RaAgSCl in P4/nmm, tetragonal was studied in PET-MAD-S 1.6 (machine-learned potential), where its B0 equals 42 GPa.

coesite (SiO2) in C2/c (-1% biaxial strain in the (100) plane) was studied in SevenNet-0 (machine-learned potential), where its E_strain equals 1.525 meV per atom and its mean in-plane stress σ∥ (positive = tensile) equals -2.021 GPa.

In experiments on ZrO2 (phase not stated), the formation enthalpy is -1101.3 kJ/mol (298 K). Within PBEsol, zirconia in Pbca, orthorhombic is found to have an enthalpy of formation of -3.48 eV/atom.

La₅AgS₈ in I4̄, tetragonal was studied in HSE06, where its theoretical direct band gap equals 2.824 eV and its hole effective mass (harmonic mean over directions) equals 1.140 m0.

PbHgSSe in P3m1, trigonal was studied in HSE06, where its theoretical band gap equals 1.16 eV.

Within MACE-MPA-0 (machine-learned potential), Y₂HfTiZn₁₂ in P6̄m2, hexagonal is found to have an enthalpy of formation of -0.23 eV/atom.

C₁₀H₉NO₂ in P2₁, monoclinic (at 2 GPa) was studied in HSE06+D3(BJ), where its theoretical direct band gap equals 3.921 eV.

CrFe₃ in R3̄m, rhombohedral was studied in BLYP (remark: doubtful), where its enthalpy of formation equals 0.08 eV/atom.